Within r2SCAN+rVV10, the reaction Ta(NtBu)(NMe2)3 → Ta(NtBu)(NMe2)2* + NMe2* (Ta(NtBu)(NMe2)3 = (tert-butylimido)tris(dimethylamido)tantalum) at a full inhibitor layer of butanethiol (bound by BuSH → C4H9S* + ½ H2; 6.1 per nm²), less one molecule per cell, on pristine Cu(111) (1.48 nm² of surface per supercell) (remark: a surface atom is drawn up, over an unknown barrier; an inhibitor lifts off the surface, over an unknown barrier; an unconfirmed saddle; includes a rearrangement of the surface; the inhibitors move aside, over an unknown barrier) is found to have a length of the reacting Ta–N bond in the transition-state structure of 2.93 angstrom and a length of the reacting N–Cu bond in the transition-state structure of 1.81 angstrom.